Calculated properties

## Mg5Pd6Pt (space group Immm, No. 71)
r2SCAN results
total DOS at the Fermi energy calculated with SOC: 0.27 per eV per atom